r²SCAN molecular dynamics predicts that the recoil ejection of N from the surface of rearranged form of bare β-Si3N4(0001) (kick 25° from the outward normal at a random open azimuth to the N atom, which has 2 N-Si bonds to the surface and is outermost, 1.50 nm² cell at 0 K, one trajectory after a recoil of 9.981 eV) has a magnetic moment within the N's atomic spheres (at 5.5 fs) of 0.00 μB, a magnetic moment within the N's atomic spheres (at 10.93 fs) of 0.00 μB, a magnetic moment within the N's atomic spheres (at 19.22 fs) of 1.30 μB, a magnetic moment within the N's atomic spheres (at 32.82 fs) of 1.65 μB and a magnetic moment within the N's atomic spheres (at 53.47 fs) of 1.84 μB.